MACE-MPA-0 (machine-learned potential) run on Al₂Ga₆N₅P₃ (Pm), neutral v_Ga defect (site 2 of 6), supercell size: 32 atoms, reference: pure elements finished: formation energy = 3.62 eV
TASK run on diyttrium triselenide (R3̄c), (101̄1) facet, 8.8-Å-thick slab finished: electron affinity (EA) = 3.49 eV
r2SCAN+D3(BJ)-ATM run on Al₂Au₈Y (C2/m), (1 1 0) facet, 12.1-Å-thick slab finished: density of electronic states g(E) within roughly 0.2 eV on either side of the Fermi level = 0.326 states/eV per atom
MS1 run on rubidium iodate (Pmn2₁), (1 0 0) facet, 12.6-Å-thick slab finished: electron affinity (EA) = 2.31 eV
PET-OMat-S (machine-learned potential) run on CaYZn4 (Immm) (remark: without LO-TO splitting) finished: highest Γ-point phonon frequency = 201 1/cm
PBEsol run on AgCuIn2S4 (I-42m), (100) surface, 5.6 Å film finished: valence band maximum below the vacuum level = 5.80 eV
HSE03 run on Zr₄Hf₄Sc₃ (Immm), (0 0 1) facet, 17.4-Å-thick slab finished: computed band gap = 0.00 eV
vdW-DF-cx run on InMn₃Ti₅ (Imm2) finished: density of electronic states g(E) within roughly 0.4 eV on either side of the Fermi level = 1.008 states/eV per atom
PET-OMat-S (machine-learned potential) run on Zr6Al2GaN3 (C2/m) finished: formation enthalpy = -1.11 eV/atom
SevenNet-l3i5 (machine-learned potential) run on stannite HgCu₂SiTe₄ (I4̄2m), Br_Te defect, 1 out of 16 finished: energy of substitution = -0.01 eV
r2SCAN run on γ-CuTi-type AgTi, Au_Ti defect, 1 out of 16 finished: energy of substitution = 0.27 eV
HSE06 run on V3Zn2N (P4132) finished: computed E_gap (HOMO-LUMO) = 0.087 eV
r2SCAN run on Si₂CGe (Fmm2), (1 1 0) facet, 13.0-Å-thick slab finished: valence band maximum below the vacuum level = 4.85 eV
HISS run on Hf₃C₂ (R3̄m), (112̄0) facet, 6.5-Å-thick slab (remark: doubtful: it includes the strain energy of another functional's geometry) finished: surface energy = 3.09 J/m2
HSE06 run on Pb8S4Se3Te (P-1), neutral Te-on-Pb antisite (site 1 of 4), 32-atom cell finished: computed widest DOS gap near the Fermi level EF = 0.602 eV, computed E_gap (HOMO-LUMO) = 0.602 eV
r2SCAN run on alpha-caesium tetraiodocadmate (P2₁/m), neutral v_I defect (3-fold site), cell size N_atoms = 28 finished: computed widest DOS gap near the Fermi level EF = 1.548 eV, computed E_gap (HOMO-LUMO) = 1.080 eV
PBEsol run on Ag2SbF8 (C2/m), (010) surface, 7.7 Å film finished: electron work function = 7.19 eV
PBEsol run on ditantalum silicide (Pnma) finished: computed band gap = 0.00 eV; vs lab value: Ta2Si (I4/mcm): band gap = 0 eV (metallic, no gap)
BEEF-vdW run on SrLiAs (Pnma), (0 1 0) facet, 11.2-Å-thick slab (remark: doubtful: it includes the strain energy of another functional's geometry) finished: surface energy = 0.71 J/m2
r2SCAN run on Ta6AlGe (Pm-3), neutral C interstitial, 32-atom cell finished: density of electronic states g(E) within roughly 0.4 eV on either side of the Fermi level = 0.854 states/eV per atom
LDA run on Pd₆HfSc (P6₃/mmc), neutral v_Hf defect, supercell size: 32 atoms, reference: pure elements (remark: doubtful: it includes the strain energy of another functional's geometry) finished: formation energy = 6.48 eV
LDA run on VTi₂WC₄, (112̄0) thin film, ~8 Å thick, outermost Ti replaced by Hf finished: computed band gap = 0.00 eV
HSE06 run on AlCuDy (P6̄2m) finished: magnetic moment = 1.76 μB per atom; vs lab value: saturation moment per atom = 2.89 μB (Fe2P type, printed per rare-earth atom)
SCAN+rVV10 run on stannic sulfide (R3̄m), Ge_Sn defect (site 1 of 2), 1 out of 12 (remark: doubtful: it includes the strain energy of another functional's geometry) finished: energy of substitution = 0.85 eV